Q: What does DFT-PBEsol give for the (110) La₂Sr surface (I4/mmm) (13.2 Å film) (remark: doubtful)?
A: The electronic density of states near the Fermi level (within about 0.2 eV) is 1.530 states/eV per atom.

Task: estimate the DFT (LDA) result for a P atom occupying a B lattice site (PB) in CrB-type NiB (1 in 12).
Answer: electronic density of states near the Fermi level (within about 0.4 eV) 0.386 states/eV per atom

Q: What does DFT-PBEsol give for a Sn atom occupying a Bi lattice site (SnBi) (site 2 of 3) in Bi₃AgO₄Br₂ (Amm2) (1 in 9) (remark: doubtful: it relaxed to a cell whose proportions differ from the given one's by over 8%)?
A: The net spin magnetic moment per cell is 1 μ_B and the maximum site-projected spin moment is 0.165 μ_B.

Q: What does DFT (LDA) give for AgCd2AlS4 (I-42m)?
A: The cell volume per atom is 21.9 Å3/atom.